Simulation summary

crystal & space group & system & theory & result \\
\hline
Nb2RuPdSn2 & I-42d & (101) surface, ending in half a plane of NbSn over Pd, from the bulk band edges & HSE06 & E_vac − E_CBM 3.9 eV \\
TlPt₂Se₃ & P-3m1, trigonal & H at an interstitial site & DD-RSH-CAM & transition level ε(+1/0) measured from the VBM 0.91 eV; transition level ε(+1/0) measured down from the CBM 0.01 eV \\